## La4O4TeS (Cmmm)
HSE06 results
transverse speed of sound in a polycrystal: 2.155 km/s
elastic Debye temperature: 260.3 K

## Hf2TiIr9 (P-3m1)
PET-OMAD-S (machine-learned potential) results
transverse speed of sound in a polycrystal: 2.806 km/s
elastic Debye temperature: 378.8 K